Hf-for-Ta substitution in amorphous Ta4N, mean across local environments, one per site by RPBE on r2SCAN geometries (remark: not checked against measurements; a learned potential made the glass; some hops don't start from their lowest state; sites were chosen for an easy hop of the host's atom) => binding energy to a neighboring Ta vacancy (positive = attractive) 0.31 eV, migration energy for exchange with a neighbouring Ta vacancy 0.38 eV, vacancy-hop activation energy relative to Ta self-diffusion (migration barrier difference minus binding energy) -0.73 eV
extra Ir atom in densified amorphous SiO2, mean over the most stable site of each cell by DD-PBE0 on r2SCAN geometries (remark: not checked against measurements; the glass is a bond-switching model) => ε(2+/3+) − E_v 2.22 eV, ε(+/2+) − E_v 4.37 eV, ε(0/+) − E_v 4.71 eV, ε(−/0) − E_v 6.76 eV
monoclinic ZrO2 (space group P2_1/c), Mn_Zr, charge 0, spin 3/2, about C1 symmetry, nucleus: O with 1 Mn at 2.03 Å and 3 Zr at 2.17 to 2.31 Å, 2.03 Å from the atom with the most spin by r2SCAN on HSE06 geometries => C_Q(¹⁷O) -2.80 MHz, integrated spin magnetization in the atom's Voronoi volume -0.003 electrons
In-Zn-O in the amorphous phase (In:Zn at. ratio 5:1), O atom (neighbours Zn at 2.05 Å (which has 4 O), In at 2.09 Å (6 O), In at 2.09 Å (6 O), In at 2.19 Å (6 O)), melt-quench model no. 2, without defects, 1 eV smearing, energy calibration from the experimental ZnO peak position by r2SCAN with half a core hole (remark: not checked against measurements; a learned potential made the glass) => O K-edge XAS peak cross-section (1st of 3 peaks) 1.14 Mb, O K-edge XAS peak cross-section (peak 2 of 3) 0.73 Mb, O K-edge NEXAFS cross section at the 3rd of 3 maxima 0.75 Mb
amorphous oxide with a metal composition of In:Ga:Zn = 2:1:2, Zn atom (bonded to 3 O; to 4 O without the defect; 1.73 Å from the defect) at an O vacancy with one H 3.5 Å away (charge -1; as H on metal; the missing O was bonded to 2 In and 1 Zn; the metals nearest to the vacant site are In at 1.6 Å, Zn at 1.7 Å, Zn at 1.8 Å, In at 3.6 Å and Zn at 4.0 Å) by r2SCAN (remark: such values missed their lab check; a learned potential made the glass; metals trap two of the electrons, and in HSE06 such forms are almost never as stable as charge +1) => C_Q(⁶⁷Zn) -19.7 MHz, quadrupolar asymmetry 0.64
ZrSi2 (space group Cmcm), (001) surface, C49 structure, axes c < a < b, 18.3 Å slab, relaxed in the 1×1 cell, cut between atomic planes 1.83 Å apart, with Zr and Si outermost on both sides by r2SCAN => work function 4.4 eV [observed: ZrSi2 (Cmcm): work function 3.8 eV (298 K)]
monoclinic HfO2 (space group P21/c), Sr on Hf's site next to Ti on Hf's site, charge -1, spin 1/2, about C1 symmetry, nucleus: Hf with 7 O at 2.02 to 2.30 Å, 2.13 Å from the atom with the most spin by PBEsol on HSE06 geometries (remark: this charge is never the stable one; the isotropic part lacks core polarization) => isotropic component of the ¹⁷⁷Hf hyperfine tensor -10.8 MHz, ¹⁷⁷Hf anisotropic hyperfine parameter b (A∥ = a + 2b) 0.67 MHz
Cl-substituted monolayer MoS2 (2.9 Cl per nm² on S sites), recoil ejection of Mo from the surface, kick along the outward normal to the Mo atom, which has 4 Mo-S and 2 Mo-Cl bonds to the surface and lies 1.90 Å below the highest atom, 1.40 nm² cell at 0 K, one trajectory after a recoil of 12.14 eV, the departing fragment being the kicked atoms with any ligands that hung on them, less any that have broken away by r2SCAN molecular dynamics => maximum restoring force on the departing fragment 10.66 eV/Å, upward displacement of the departing fragment at the peak retarding force 0.68 Å
manganese segregated at the Mo(110)∥TiN(001) coincidence interface, area per solute 0.84 nm², supercell with 12:10 surface cells, rotation angle 26.2°, in-plane strains in TiN of -1.9% and -4.1% by r2SCAN (remark: this method missed its lab check; an idealized interface, with no sites tried inside the TiN; the fracture surfaces are metastable) => free-surface minus interface segregation energy per solute atom (Rice-Wang, negative = embrittling), with the solute on the TiN fracture surface 2.16 eV, change in work of separation per unit area, solute on the TiN fracture surface 0.41 J/m^2
surface reaction Al(CH3)2Cl_ad → Al(CH3)2_ad + Cl_ad on Al-terminated Al3Ta(110) in the presence of 17.9 coadsorbed Ta per nm², simulation cell of 1.4 nm² in the surface plane by RPBE//rev-vdW-DF2 (remark: no saddle was found on the path) => E_a,app along the proposed path (gas-phase reactant as reference) -2.01 eV
bare Rh(111), C atom (in C2H5N; bonded to 2 H and N, and to Rh of the surface) of the adsorbed product of the step NMe2* → MeN=CH2* + H* (earlier: NMe2 is adsorbed alone), coverage 1.01 per nm² by RPBE ΔSCF on r2SCAN+rVV10 geometries (remark: its lab check passed, but had no case like this; the product may have lower forms) => C 1s core-level binding energy (CLBE, Fermi-level reference, aligned to one measured peak) 284.08 eV
amorphous oxide with a metal composition of In:Ga:Zn = 4:1:1, In atom (with a share of the trapped electrons; neighbours O at 2.06, 2.10, 2.15 and 2.35 Å; nearest metal In at 2.97 Å; 1.94 Å from the defect) at an O vacancy (charge 0; the missing O was bonded to 4 In; nearest metals In at 1.6 Å, In at 1.9 Å, In at 2.0 Å, In at 2.7 Å and In at 3.6 Å) by LAK ΔSCF on r2SCAN geometries (remark: not checked against measurements; a learned potential made the glass) => core-electron binding energy shift ΔCEBE of In 3d from the In mean in the defect-free film 0.19 eV